Calculated properties

r2SCAN run on Mg2PdZn2 (space group C2/c) finished: Vzz(Mg) = 0.72 ×10²¹ V/m², EFG asymmetry (Mg) = 0.61, Mg quadrupolar coupling constant CQ (absolute value) = 3.48 MHz, highest-frequency Mg NQR line = 0.981 MHz, Vzz(Pd) = -3.28 ×10²¹ V/m², EFG asymmetry (Pd) = 0.79
r²SCAN+U run on Mg30ZnFeO32 (space group P4/mmm) finished: Vzz(Zn) = 0.69 ×10²¹ V/m², EFG asymmetry (Zn) = 0.00, Zn quadrupolar coupling constant CQ (absolute value) = 2.04 MHz, highest-frequency Zn NQR line = 0.612 MHz, Vzz(Fe) = 17.8 ×10²¹ V/m², EFG asymmetry (Fe) = 0.00